DFT results

compound, space group, system, theory, remark, result
monoclinic Co2Fe3, No. 12, +1.2% isotropic strain within the (001) plane, DFT-PBEsol, -, lowest optical phonon at the zone centre (negative if imaginary) 151.0 cm⁻¹
InGeCrF6, P3, -, PBEsol+DMFT, -, calculated band gap 2.34 eV
rhombohedral ordered Hg0.8Zn0.2Se0.4Te0.6, No. 160, -1% isotropic strain within the (11-20) plane, PET-OMat-S+D3(BJ) (machine-learned potential), without LO-TO splitting, top optical phonon 180 cm⁻¹
trigonal HfMoPtS6, No. 156, -, HSE12, -, calculated band gap 0.00 eV
Ba2Nb2O7, C2/m, -, DFT (LDA), -, volume 19.5 Å³ per atom
cubic TiV2Ru, No. 216, -, DFT-r2SCAN, -, electron-phonon coupling constant λ 0.522; electrons' mean free path at 300 K 4.278 nm
trigonal Hg3STe2, No. 156, -, DFT-PBEsol, -, bulk modulus 45 GPa
Fe4Al3, I4/mmm, -, r2SCAN+SOC, -, net moment 1.33 μB per atom
TiTaWGa, F-43m, -, SCAN+rVV10, -, volume 15.9 Å³ per atom
MoCu2Ag, P4/mmm, -, MS-B86bl, doubtful: it includes the strain energy of another functional's geometry, energy of formation 0.19 eV per atom
tetragonal KNaCdSnS4, No. 82, -, DFT (LDA), -, volume 25.0 Å³ per atom
Pb2SeTe, Pmm2, -, rMS-RPBEl, -, volume 33.0 Å³ per atom